Computed values

2H-MoTe2 [P63/mmc], interstitial Ru
functional: r2SCAN+rVV10 with HSE06 band edges
remark: a lower state may be missing; a charge may not be stable
lower end of the stable charge-state range: -2 e

rutile GeO2 [P42/mnm], interstitial Fe
functional: HSE06
remark: a lower state may be missing; a further charge may be stable; this method missed its lab check
lower end of the stable charge-state range: 0.00 e

β-MoSi2 [P6222], interstitial Mn
functional: r2SCAN with HSE06 band edges
remark: a lower state may be missing; a charge may not be stable; a further charge may be stable; this method missed its lab check
lower end of the stable charge-state range: -2 e

calcium fluoride [#225], Au$_{Ca}$ defect
functional: DD-RSH-CAM
remark: a further charge may be stable; this method missed its lab check
lower end of the stable charge-state range: -4 e

InAlP$_{2}$ (indium aluminum phosphide) [#115], Pt$_{Al}$ defect
functional: r2SCAN with HSE06 band edges
lower end of the stable charge-state range: -2 e